First-principles data

Within r2SCAN on r2SCAN+rVV10 geometries, a surface Hf atom (bonded to 5 O, and to N of the adsorbate; 0.8 Å below the adsorbate-free surface's top heavy atom) beside intact adsorbed aniline on bare m-HfO2(001) surface (coverage 0.95 × 10¹⁴ cm⁻²) (remark: the surface is metastable, as it has a lower form) is found to have an initial-state Bader charge of Hf (no core hole) of 2.60 e and a Bader charge on core-ionised Hf, counting the hole's positive charge of 2.71 e.